Simulation summary

HSE run on 2H-MoS2 (P63/mmc), C on S's site next to Re on Mo's site, 2H polytype, at the measured lattice, charge 0, Cs symmetry finished: bond length C-Re (at the defect) = 2.025 Å